| Crystal | Symmetry | Method | Compression modulus [GPa] |
|---|---|---|---|
| HfIr$_2$ | Cmmm, #65 | DFT (r2SCAN) | 264 |
| BaPd2As2 | P4/mmm | DFT (r2SCAN) | 63 |
| Zr$_2$Co$_2$Zn | Immm, #71 | r2SCAN+rVV10 | 145 |
| Sn$_3$S$_2$Br$_2$ | C2/m, #12 | r2SCAN+rVV10 | 27 |